Computed values

Calculations on a (001)-oriented rutile-type SiO₂ surface (t_film = 8.1 Å) with HSE06@PBE yield an ionization potential of 8.20 eV. Measurements on SiO2 (amorphous) find an ionisation energy of 9.4 eV.
With HSE03, we obtain for the (100) surface of TiO2(B) (C2/m) (11.7 Å film) an ionization potential of 8.39 eV. Experimentally, TiO2 (phase not stated) has an ionisation energy of 7.3 eV.
Calculations on a 2D sheet of CdI2-type NiO₂ (thickness of 3 layers) with rev-vdW-DF2 yield an ionization potential of 8.22 eV.
With HSEsol, we obtain for a sheet of 1T-SnSe2 (P-3m1) (4 layers) an ionization potential of 6.43 eV.
Calculations on a (100)-oriented MgGeO₃ surface (C2/m) (t_film = 16.0 Å) with LDA yield an ionization potential of 6.67 eV.
Calculations on a 2D sheet of YSbI₆ (R3) (thickness of 2 layers) with r2SCAN+D3(BJ) yield an ionization potential of 6.42 eV.
With HSE06@PBE, we obtain for a (101̄1)-oriented MgSiO₃ ilmenite surface (t_film = 15.6 Å) an ionization potential of 6.89 eV.
Calculations on a 2D sheet of ordered WTe₁.₅S₀.₅ (Cm) (thickness of 2 layers) with r2SCAN (remark: doubtful) yield an ionization potential of 4.92 eV.
With PBEsol, we obtain for a (110)-oriented zincblende Sn₀.₅Ge₀.₅ surface (4.3 Å film with H-terminated surfaces) an ionization potential of 4.88 eV.
With PBEsol, we obtain for the (001) surface plane of magnesium niobium oxide MgNb₂O₅ (Cmcm) (t_film = 9.8 Å) an ionization potential of 4.70 eV.
With PBE, we obtain for the (11-20) surface of AuYS2 (P3m1) (6.6 Å film) an ionization potential of 3.95 eV.
Calculations on a (100)-oriented Cs₃BrI₂ surface (Cmmm) (t_film = 12.6 Å) with PBE+D3(BJ) yield an ionization potential of 4.78 eV.
With PBE+D3(BJ), we obtain for a sheet of Bi2Sb2SeTe5 (C2/m) (2 layers) an ionization potential of 4.87 eV.
With PBE+D3(BJ), we obtain for a 2D sheet of γ-HAlO₂ (Cmc2₁) (thickness of 3 layers) an ionization potential of 5.72 eV.
Calculations on a (101̄0)-oriented 6H-ZnS surface (P6₃mc) (t_film = 4.4 Å) with PBE yield an ionization potential of 4.96 eV. Measurements on ZnS (phase not stated) find an ionisation energy of 7.5 eV (photothreshold).
With PBE, we obtain for the (11-20) surface of ZnLa2P2Te (P-6m2) (6.9 Å film) an ionization potential of 4.04 eV.
Calculations on the (11-20) surface of Si2GeSn (P3m1) (6.1 Å film, hydrogen-capped) with PBE yield an ionization potential of 5.05 eV.
With PBEsol, we obtain for a (100)-oriented ordered AlP₀.₄As₀.₆ surface (Imm2) (t_film = 5.9 Å) an ionization potential of 5.42 eV.
With LDA, we obtain for a 2D sheet of MnBiSbTe₄ (R3m) (thickness of 2 layers) (remark: doubtful) an ionization potential of 4.58 eV.
With PBEsol, we obtain for a (110)-oriented zincblende HgTe surface (t_film = 7.1 Å) an ionization potential of 5.01 eV. When HgTe (F-43m) is measured, the ionisation energy is 5.5 eV (photoelectric threshold).
Calculations on a (100)-oriented Ga₃NAs₂ surface (Imm2) (t_film = 3.8 Å) with r2SCAN yield an ionization potential of 5.70 eV.
Calculations on a 2D sheet of WMoS₂Te₂ (Cm) (1 layer thick) with PBE+D3(BJ) (remark: doubtful) yield an ionization potential of 4.39 eV.
Calculations on a 2D sheet of ordered W₀.₅Mo₀.₅Se₂ (Pmma) (thickness of 3 layers) with HSE06@PBE yield an ionization potential of 5.06 eV.
Calculations on the (110) surface of rock-salt BaS (Fm-3m) (6.7 Å film) with HSE06 yield an ionization potential of 4.00 eV. Experimentally, BaS (cubic, Fm-3m) has an ionisation energy of 4.9 eV (298 K, photoelectric threshold).